Task: estimate the r2SCAN meta-GGA result for Au1 Pt4 (I4/m).
Answer: average DOS within approximately ±0.4 eV of the Fermi level 1.175 states/eV per atom

Task: estimate the HISS result for Mo9 Nb1 W2 (Immm).
Answer: average DOS within approximately ±0.4 eV of the Fermi level 0.387 states/eV per atom

Q: What does HISS give for Fe1 Ni10 Pt1 (C2/m) (uniaxially strained by -2.4% along [010])?
A: The average DOS within approximately ±0.4 eV of the Fermi level is 0.184 states/eV per atom, the spin polarisation in the vicinity of the Fermi level is 5.16 %, the maximum local spin moment is 3.491 μB, the strain energy per atom is 2.616 meV per atom and the σ (uniaxial, tension positive) is -3.131 GPa.